Al3Sc [Pm-3m], Co on Al's site, rich limits set by the pure elements or spontaneous vacancies, ignoring other compounds | optB86b-vdW on r2SCAN geometries (remark: not checked against measurements) | solution energy (Al-rich, Co from bulk Co): 0.08 eV | solution energy (Sc-rich, Co from bulk Co): -0.56 eV
SiO₂/GaN(11̄00) interface with a nearby nitrogen vacancy, 0.6 Å into the GaN from interface 2, at a site bonded to 3 Ga + 1 Si | HSE06 (remark: one site in one model; the defect moves or rebonds away from this site; this method missed its lab check) | isotropic Ga-69 hyperfine coupling of the atom with the most spin (charge state +2): 4173.3 MHz
amorphous oxide with a metal composition of In:Ga:Zn = 2:2:1, O atom (bonded to 1 In, 1 Ga and 1 Zn; 3.05 Å from the defect) at interstitial H (charge +1; as a hydroxyl; nearest metals In at 2.6 Å, In at 2.8 Å, In at 2.9 Å, In at 3.0 Å and Ga at 3.1 Å) | LAK on r2SCAN geometries (remark: such values missed their lab check; a learned potential made the glass; the sign means little, as η is near 1) | quadrupole coupling C_Q of ¹⁷O: -4.29 MHz
pair of neutral Al atoms in vacuum, lowest electronic state found, spin-unrestricted | scalar-relativistic r2SCAN | net number of unpaired spins (1.8 Å apart): 2 | net number of unpaired spins (2 Å apart): 2 | net number of unpaired spins (2.2 Å apart): 2
dititanium nitride [P4₂/mnm], nickel at the nitrogen position (Ni_N) | r²SCAN (remark: not checked against measurements) | solution energy (against bulk Ni and N2): 6.26 eV
platinum [Fm3̄m], hydrogen interstitial defect (Hᵢ), another low site, H next to 3 Pt, 1.71 Å from the nearest ideal Pt site | PBEsol on rescaled r2SCAN geometries (remark: not checked against measurements; run without spin, though r2SCAN would give the crystal moments) | relative energy (above r2SCAN's most stable site, which has H next to 4 Pt; without zero-point energy): 0.00 eV
amorphous InGaZnO₄ (a-InGaZnO₄), O atom (bonded to 2 In and 1 Ga; 3.98 Å from the defect) at an O vacancy (charge 0; the missing O was bonded to 1 In, 1 Ga and 2 Zn; nearest metals In at 1.7 Å, Ga at 1.7 Å, Zn at 2.4 Å, Zn at 2.8 Å and In at 3.6 Å) | LAK on r2SCAN geometries (remark: such values missed their lab check; a learned potential made the glass) | quadrupole coupling C_Q of ¹⁷O: 4.31 MHz
zinc-blende aluminum arsenide, arsenic monovacancy (V_As), charge +3, no free-carrier scattering | HSE06 (partly with r2SCAN force constants) + T-matrix and Boltzmann transport (remark: the same calculation in r2SCAN missed its lab check on dopants that give free carriers; the defect's scattering is probably a little low; a lower structure may have been missed; this charge state may not be the stable one) | threshold defect concentration (lowering the lattice thermal conductivity at 300 K by 10%): 1.4e+18 cm⁻³ | threshold defect concentration (lowering the lattice thermal conductivity at 300 K by 50%): 1.7e+19 cm⁻³